Calculated properties

orthorhombic CsF8Rb3 [Immm]; PET-MAD-S 1.6 (machine-learned potential); max. Γ phonon freq. (computed cell): 443.1 cm-1; formation energy referenced to the I4/mmm phases of CsF2 and RbF2: 4.307 meV atom⁻¹
tetragonal Pb3Sn [I-42d]; PET-MAD-S 1.6 (machine-learned potential); max. Γ phonon freq. (computed cell): 109.4 cm-1
orthorhombic AgCuLiTaTe4 [P222]; PET-OMat-S (machine-learned potential); max. Γ phonon freq. (computed cell): 331.5 cm-1; formation energy referenced to the P-42m phases of Ag2CuTaTe4 and Li2CuTaTe4: -5.337 meV atom⁻¹
tetragonal Ag3CuPt8 [P-4m2]; PBEsol; max. Γ phonon freq. (computed cell): 285.0 cm-1
tetragonal Br4CsF2RbV [I-4m2]; MACE-MPA-0+D3(BJ) (machine-learned potential) (remark: doubtful: it relaxed to a cell whose proportions differ from the given one's by over 8%); max. Γ phonon freq. (computed cell): 622.9 cm-1; formation energy referenced to the I4/mmm phases of Rb2VF2Br4 and Cs2VF2Br4: 2.469 meV atom⁻¹
monoclinic MoS12Sr2W3 [C2]; PET-OMAD-S (machine-learned potential); max. Γ phonon freq. (computed cell): 425.1 cm-1; formation energy referenced to the C2/m phases of SrW2S6 and SrMo2S6: -0.829 meV atom⁻¹
rhombohedral F3Li2MoNaO3 [R3]; vdW-DF3-opt1 (remark: doubtful); max. Γ phonon freq. (computed cell): 899.8 cm-1
hexagonal Cr6GeNbSn5 [P-6m2]; MACE-MPA-0 (machine-learned potential); max. Γ phonon freq. (computed cell): 207.7 cm-1
monoclinic Be2HgSe3TeZn [Cm]; MACE-MPA-0+D3(BJ) (machine-learned potential); max. Γ phonon freq. (computed cell): 515.9 cm-1; formation energy referenced to the P3m1 phases of Be2HgZnTe4 and Be2HgZnSe4: 33.52 meV atom⁻¹
LaY3Po4 [Pm-3m]; PET-MAD-S 1.6 (machine-learned potential); max. Γ phonon freq. (computed cell): 142.1 cm-1
orthorhombic Ca4CuSe5 [Immm]; PET-MAD-S 1.6 (machine-learned potential); max. Γ phonon freq. (computed cell): 247.1 cm-1
monoclinic Cl2H4MnOS [C2]; PET-OMat-S+D3(BJ) (machine-learned potential); max. Γ phonon freq. (computed cell): 3647 cm-1
SnSiO4 [Cc]; MACE-MPA-0+D3(BJ) (machine-learned potential); max. Γ phonon freq. (computed cell): 1030 cm-1
tetragonal Ag4Ba2Ca2F4STe3 [I4mm]; SevenNet-l3i5 (machine-learned potential); max. Γ phonon freq. (computed cell): 287.7 cm-1; formation energy referenced to the P4mm phases of BaCaAg2Te2F2 and BaCaAg2S2F2: 12.26 meV atom⁻¹
tetragonal Co8FeNi2Ru5 [I-42m]; SevenNet-l3i5 (machine-learned potential); max. Γ phonon freq. (computed cell): 302.8 cm-1; formation energy referenced to the P-4m2 phases of Co4Fe3Ni and Co4Ru3Ni: -3.541 meV atom⁻¹
tetragonal HfO6Sr2Zr [P4/m]; LDA; max. Γ phonon freq. (computed cell): 794.9 cm-1
NaLi3O4 [Cm]; PBEsol; max. Γ phonon freq. (computed cell): 910.8 cm-1
tetragonal Cd2SSe [P-4m2]; PBEsol; max. Γ phonon freq. (computed cell): 270.7 cm-1; formation energy referenced to the F-43m phases of CdS and CdSe: 5.753 meV atom⁻¹
orthorhombic Cd4Mn3Sc2 [Fmmm]; SevenNet-0 (machine-learned potential) (remark: doubtful: it relaxed to a cell whose proportions differ from the given one's by over 8%); max. Γ phonon freq. (computed cell): 199.6 cm-1
tetragonal CaMgO8W2 [I-4]; PBEsol; max. Γ phonon freq. (computed cell): 895.8 cm-1
InFeIr2O7 [Imma]; PET-OMat-S (machine-learned potential) (remark: not the ground state); max. Γ phonon freq. (computed cell): 735.0 cm-1; formation energy referenced to the Fd-3m phases of In2Ir2O7 and Fe2Ir2O7: -8.691 meV atom⁻¹
monoclinic BeS2Zn [Cm]; PBEsol; max. Γ phonon freq. (computed cell): 573.9 cm-1
monoclinic Al12MoNb2 [Cm]; SevenNet-l3i5 (machine-learned potential); max. Γ phonon freq. (computed cell): 363.2 cm-1; formation energy referenced to the Cm phases of MoAl4 and NbAl4: 10.85 meV atom⁻¹
tetragonal Ag3AuIn8 [P422]; SG4; max. Γ phonon freq. (computed cell): 171.3 cm-1; formation energy referenced to the I4/mcm phases of AgIn2 and AuIn2: -3.995 meV atom⁻¹
orthorhombic GaInSTe [Ima2]; MACE-MPA-0 (machine-learned potential); max. Γ phonon freq. (computed cell): 316.7 cm-1
Y2NbVSe8 [I-4]; PBEsol; max. Γ phonon freq. (computed cell): 336.0 cm-1
monoclinic CdHg3S2Te3Zn [Pm]; PET-OMat-S+D3(BJ) (machine-learned potential); max. Γ phonon freq. (computed cell): 301.8 cm-1; formation energy referenced to the R3m phases of Cd2Hg3S2Te3 and Zn2Hg3S2Te3: -1.802 meV atom⁻¹
CsKSiF2Br2Cl2 [F222]; PET-MAD-S 1.6 (machine-learned potential); max. Γ phonon freq. (computed cell): 858.2 cm-1; formation energy referenced to the Fmmm phases of Cs2SiF2Br2Cl2 and K2SiF2Br2Cl2: 14.94 meV atom⁻¹
trigonal O6S2SeYb6 [P-31m]; MACE-MPA-0 (machine-learned potential) (remark: doubtful: it relaxed to a cell whose proportions differ from the given one's by over 8%); max. Γ phonon freq. (computed cell): 426.5 cm-1; formation energy referenced to the P-3m1 phases of Yb2O2Se and Yb2O2S: 0.819 meV atom⁻¹
Be4SeO7 [R3]; MACE-MPA-0 (machine-learned potential); max. Γ phonon freq. (computed cell): 795.8 cm-1
HfS6Zr, atomically thin sheet; PBEsol; max. Γ phonon freq. (computed cell): 511.0 cm-1; mixing energy relative to isostructural ZrS3 and HfS3 sheets: 0.297 meV atom⁻¹
cubic H6MnNa2 [Fm-3m]; r2SCAN; max. Γ phonon freq. (computed cell): 1782 cm-1; largest atomic spin magnetic moment: 3.025 Bohr magnetons; Voigt-Reuss-Hill Poisson ratio ν_VRH: 0.229; vL (polycrystal): 4.905 km/s; speed of sound (shear waves, polycrystal): 2.908 km/s; ΘD (elastic): 434.2 K